Q: What does r2SCAN give for RhF3 [C2/c]?
A: The electron effective mass m* along a direction tilted 4° from the reciprocal axis a* is 0.32 m0, the electron effective mass in a direction tilted 4 degrees from the c axis is 5.5 m0 and the electron mass parallel to the b-axis is 8.9 m0.

Q: What does r2SCAN give for Th3AlC3 [P4/mmm]?
A: The enthalpy of formation is -0.4 eV atom⁻¹.

Task: estimate the r2SCAN result for SrCu2Zn2 [I4/mmm].
Answer: abs. cross section per particle volume (small sphere in water, 400–700 nm) 24 μm²/μm³ and abs. cross section per particle volume (small sphere in water, 700–1350 nm) 3.1 μm²/μm³

Task: estimate the r2SCAN result for Cu4CoGe2S7 [C2].
Answer: incompressibility 83 GPa

Q: What does r2SCAN give for LaPt3Ga6 [P21/m]?
A: The Fermi-level density of states g(EF) in the presence of SOC is 0.33 per eV per atom.

Q: What does r2SCAN+rVV10 give for RbYZnSe3 [Cmcm]?
A: The occupied Se 4p band centre relative to the VBM is -1.78 eV.

Task: estimate the r2SCAN result for CuAu2Zn8 [C2/m].
Answer: imaginary dielectric function ε2 (interband only) at 3 eV 13 and imaginary dielectric function ε2 (interband only) at 5 eV 3.7

Q: What does r2SCAN give for ScNi2B2C [I4/mmm]?
A: The B–C nearest-neighbor distance is 1.48 angstrom, the Ni–B nearest-neighbor distance is 2.05 angstrom and the Sc–C nearest-neighbor distance is 2.38 angstrom.

Task: estimate the r2SCAN result for NaPaP2 [R-3m].
Answer: hole effective mass in the ab plane 1.0 m0 and c-axis hole mass mh,c 1.6 m0

Task: estimate the r2SCAN result for LiUNbO6 [P21/c].
Answer: G 54.9 GPa, tensile modulus 140 GPa, Poisson's coefficient ν 0.28, volumetric mass density 5.89 g/cm3, B 92.8 GPa and universal elastic anisotropy index 1.4

Task: estimate the HSE06 result for C7H13CoN12 [P-1].
Answer: computed minimum direct energy gap 3.61 eV and computed band-gap energy (incl. SOC) 3.60 eV

Q: What does HSE06 give for RbMnOsO6 [P312]?
A: The computed minimum direct energy gap is 1.81 eV.

Q: What does r2SCAN give for Li8CeO6 [R-3]?
A: The incompressibility is 84 GPa.

Q: What does r2SCAN give for CrRh2Ir [Ama2]?
A: The mean atomic volume is 14 Å^3/atom.

Q: What does r2SCAN shifted to the HSE06 gap give for Ca10Al6Si13N30 [P1]?
A: The direct absorption edge (α = 1 μm⁻¹) is 4.37 eV, the computed optical absorption onset relative to Eg is 1.31 eV, the direct absorption edge (α = 10 μm⁻¹) is 5.48 eV, the coefficient of direct absorption for 589 nm light is 0.00 per μm and the maximum theoretical PV efficiency for a 0.5-micrometer-thick absorber (direct absorption only) is 0.2 %.

Q: What does r2SCAN give for Tl2ZnPdF6 [P4/mmm]?
A: The hole effective mass in the ab plane is 0.53 m0.

Task: estimate the r2SCAN result for α-MgPd3.
Answer: mean atomic volume 15 Å^3/atom

Q: What does r2SCAN with spin–orbit coupling give for BaSrMgSbAs [Cmc21]?
A: The valence-band spin-splitting energy is 8 meV, the valence-band linear Rashba/Dresselhaus spin-splitting coefficient is 0.44 eV Å, the energy separation of the spin-split conduction bands is 0.00 meV and the linear spin-splitting coefficient of the conduction band is 0.12 eV Å.

Q: What does r2SCAN give for LaAg2GeSi [I4mm]?
A: The bare plasma frequency ωpl is 4.22 eV, the rms electron group velocity at EF is 7.56 ×10⁵ m/s, the ρ0λ product is 21.6 ×10⁻¹⁶ Ω m², the smallest intraband plasma frequency is 3.99 eV, the Drude plasma energy (maximum over directions) is 4.33 eV and the ρ0λ along the best axis is 20.8 ×10⁻¹⁶ Ω m².

Task: estimate the r2SCAN result for AgCuS [Pnma].
Answer: b-axis hole effective mass 0.29 m0, c-axis hole mass mh,c 1.1 m0 and effective hole mass parallel to a 4.4 m0

Task: estimate the r2SCAN result for Ta3Si [Pnma].
Answer: enthalpy of formation -0.4 eV atom⁻¹
Experiment gives Ta3Si (P42/n) a formation enthalpy of -37 kcal/mol (298 K).

Q: What does r2SCAN give for Ta6VPd [I4/mmm]?
A: The logarithmic volume derivative of the magnetic moment is 10.2 and the B is 197 GPa.

Task: estimate the HSE06 result for Fr2TeBr4Cl2 [I4/mmm].
Answer: computed Eg 2.7 eV

Q: What does r2SCAN give for Sc4PtCu2Ga [R-3m]?
A: The mean atomic volume is 18 Å^3/atom.